Simulation summary

compound	space group	case	method	remark	result
triclinic BiTaO₄	-	-	r2SCAN	-	E_f -2.42 eV atom⁻¹
MnPt₂Sn₄	R3̄m, rhombohedral	-	PBEsol	-	elastic constant C13 73.01 GPa; elastic constant C33 183.1 GPa; elastic constant C44 45.19 GPa; maximum site-projected spin moment 3.437 μ_B; Poisson's ratio ν_H in the Hill approximation 0.326; polycrystalline longitudinal sound velocity 3.855 km/s
(010)-oriented Ta₃W₂Mo₃ surface	Immm, orthorhombic	t_film = 4.5 Å	r²SCAN+SOC	-	density of states within about 0.2 eV of the Fermi energy 1.094 states/eV per atom
MgZn5Se4Te2	P31m	As substituting for Se (site 1 of 2), 1 in 12	rev-vdW-DF2	doubtful: it includes the strain energy of another functional's geometry	substitution energy E_sub 2.01 eV